Formula	Space group	Method	Formation enthalpy [eV/atom]
GaAlP2	P-4m2, #115	r2SCANh	-0.66